Calculated properties

Within HISS, tungsten on the gallium site with added hydrogen near the interface of a-HfO2 on a-InGaZnO4 (2.8 Å from interface 1 on the amorphous InGaZnO4 side) (remark: one site in one model; includes a wider rearrangement of the stack; an unsure charge correction; its depth differs with its charge; not checked against measurements) is found to have an E_reaction (passivation, H2 reservoir) at EF = E_midgap of amorphous InGaZnO4, negative for exothermic of -1.90 eV.
substitutional zinc on an hafnium site in a-Hf41Si11N48 (site average) was studied in RPBE on r2SCAN geometries (remark: not checked against measurements; a learned potential made the glass; only 2 sites gave a value; sites were chosen for an easy hop of the host's atom), where its Em (hop into adjacent Hf vacancy) equals 0.23 eV.
Within r2SCAN ΔSCF on r2SCAN+rVV10 geometries, a Cl atom (in Cl5W; bonded to W; Cl-W 2.27 Å; one of 2 alike) of reacted WCl6 (split into Cl5W (on O and Zr) and Cl (on Zr)) on bare, unpassivated (-111) surface of the monoclinic polymorph of ZrO2 (adsorbate coverage of 0.75 per nm²) (remark: not checked against measurements; other products may be lower) is found to have an initial-state contribution to the Cl 2p3/2 core-level shift relative to Cl bonded to W in gas-phase WCl6 of 0.03 eV.
Within HSE06 ΔSCF on r2SCAN+rVV10 geometries, a surface Hf atom (bonded to 3 O and 4 F, and to S of the adsorbate; 2.1 Å below the adsorbate-free surface's top heavy atom) beside intact adsorbed BuSH on monoclinic HfO2 (-111) surface after fluorination (18.3 × 10¹⁴ F atoms/cm²) (adsorbate coverage of 0.76 per nm²) (remark: its lab check passed, but had no case like this; the surface is metastable, as it has a lower form; its calibration, in a metal, may not carry over; a bond of the surface opens; less sure, as electrons probably drifted into a level that the hole pulls down; less sure for a transition metal in a compound) is found to have a binding energy Eb of the hafnium 4f7/2 level with respect to the vacuum level of the surface without adsorbates (calibrated to one measured line) of 24.76 eV.
The Ti interstitial in Ge (at the measured lattice, charge +2, spin 1, about C3v symmetry, nucleus: Ge with 4 Ge at 2.43 to 2.52 Å and 1 Ti at 2.61 Å, 2.61 Å from the atom with the most spin) was studied in HSE, where its Voronoi atomic spin population ρ equals 0.052 electrons, its s-orbital spin population in the atom's PAW sphere equals -0.001 electrons, its local p-channel spin population (PAW-sphere projection) equals 0.013 electrons and its integrated d spin density inside the atomic PAW sphere equals 0.003 electrons.
The C-Mg pair (C_Si–Mg_Si) in beta-Si3N4 (space group P63/m) (charge -1, spin 1/2, about C1 symmetry, nucleus: Si with 4 N at 1.70 to 1.74 Å, 1.7 Å from the atom with the most spin) was studied in DD-PBE0 on HSE06 geometries, where its Voronoi atomic spin population ρ equals 0.008 electrons.
a single Fe atom adsorbed at a close-packed step of Ag(100) was studied in GGA-PBEsol (remark: the adatom is metastable, as it's lower once it enters or rearranges the surface), where its adatom energy at the step bottom relative to the terrace equals -0.381 eV.
Within r2SCAN+rVV10//rev-vdW-DF2, bond scission in HCOOH* to give HCO* and OH* on Mo(321) with a pre-existing C6H6 adlayer of density 1.2 nm⁻² (A = 1.67 nm²) (remark: the same calculation in rev-vdW-DF2 missed its lab check on clean surfaces' barriers) is found to have an activation energy (Ea) relative to the adsorbed reactant state of 0.28 eV and a transition-state energy relative to the separately adsorbed products of 2.11 eV.
An ordered monolayer of the sulfonic acid C8H18O3S (R-SO3H → RSO3* + H*, R = octyl, H* on a surface anion) on clean wurtzite ZnO(10-10) (3.98 × 10¹⁴ molecules/cm², 2 per cell) was studied in optB88-vdW on rev-vdW-DF2 geometries (remark: not checked against measurements), where its average reaction energy per adsorbate (uncoated surface and gas as reference, negative = favourable) equals -3.53 eV.
Within HSE, substitutional Nb on the Ga site in GaN (ground-state structure at each charge state q) (remark: not checked against measurements) is found to have a relaxation volume ΔV_rel of the +2 charge state, Fermi energy at the valence band edge of 6.5 Å^3, a defect relaxation volume in charge state +2 at EF = E_CBM of 18.7 Å^3, a dE_f/dε_∥ ((001) biaxial strain, tension positive, charge state +2, EF = E_VBM) of -202 meV/% and a dE_f/dε (uniaxial stress ∥ [100], tensile ε > 0, q = +2, EF = E_VBM) of -69 meV/%.
Within HSE06+rVV10 on r2SCAN+rVV10 geometries, V single atom on defective free-standing 1H-MoTe2 monolayer with one missing Mo atom (remark: the same calculation in r2SCAN+rVV10 missed its lab check) is found to have an E_bind at the most favourable binding site, free-atom reference, positive when bound of 8.14 eV, a penetration transition-state energy vs. free atom of -2.56 eV, a most favorable site energy, adatom on the perfect sheet as reference of -6.49 eV and a transition-state energy for passing through the sheet, relative to an adatom on the pristine sheet of -0.92 eV.
Within RPBE on r2SCAN geometries, substitutional Pd on the Nb site in NbSi2 (space group P6222) (remark: not checked against measurements) is found to have a heat of solution of palladium (references: bulk Pd and bulk Nb) of 1.83 eV.